Crystal; Case; Theory; Remark; Share of sites most stable in charge state 0 [%]; Share of sites most stable in charge state +2 [%]
missing oxygen atom in amorphous In-Ga-Zn oxide with In, Ga and Zn in the atomic ratio 1:1:2; Fermi level at the conduction band minimum (CBM), statistics over 32 possible electron trap sites; hybrid DFT (HSE06); "a learned potential made the glass; not checked against measurements"; 59; 41